Calculated properties

[GGA-PBE] Ni9Pt2Co intermetallic in P4/mmm: calculated band gap Eg = 0.00 eV
[GGA-PBEsol] SnGeSe2, 2D form, under an in-plane biaxial strain of +1% (remark: doubtful): IP = 4.67 eV
[AM05] HfZrWN3 in P3m1 (remark: doubtful: it includes the strain energy of another functional's geometry): heat of formation = -1.40 eV per atom
[GGA-PBEsol] HfSi2C3 in P63mc: calculated band gap Eg = 0.89 eV
[LAK] TaZrN in P4/nmm: electronic density of states near the Fermi level (within about 0.2 eV) = 0.505 states/eV per atom
[rev-vdW-DF2] TiTaSe4 (titanium tantalum selenide) in P-3m1: atomic volume = 21.6 Å^3/atom
[SevenNet-l3i5 (machine-learned potential)] WRuIr2O8 (tungsten ruthenium iridium oxide) in Pmmm, -1.5% equibiaxial strain in (001): atomic volume = 11.0 Å^3/atom
[GGA-PBEsol] KLiBi2O6 (potassium lithium bismuth oxide) in R32, -1% axial strain in the [1-100] direction: atomic volume = 13.5 Å^3/atom
[r2SCAN meta-GGA] Ca3SiSe in Imma, -3% equibiaxial strain in (001): maximum distance from Si to its first-shell neighbors = 3.027 Å, strain perpendicular to the (001) plane = 2.627 %
[SevenNet-l3i5 (machine-learned potential)] Sn2GeC5 in P3m1: atomic volume = 12.8 Å^3/atom
[GGA-PBE] VPd5Br2 (vanadium palladium bromide), 2D form: total magnetic moment per atom = 0.13 μB/atom
[GGA-PBE] HfWO5 (hafnium tungsten oxide) in Pmn21, at p = 16 GPa: atomic volume = 13.4 Å^3/atom
[r2SCAN meta-GGA] BaCaTi2O6 (barium calcium titanium oxide) in P4/mmm, +1.5% equibiaxial strain in (110) (remark: doubtful): hole eff. mass (directional harmonic avg.) = 1.247 m_0
[PBE+U] LiTi2MnF10 (lithium titanium manganese fluoride) in Fdd2: unit-cell edge length a = 13.44 Å, lattice parameter b = 15.31 Å, unit-cell edge length c = 7.750 Å
[PET-OMat-S (machine-learned potential)] TiCo6Ge3Si3 in P-6m2: lowest optical phonon frequency at Γ (imaginary shown as negative) = -71.11 1/cm
[r2SCAN meta-GGA] CdZnPbO4 in Pmma: bulk modulus K = 138 GPa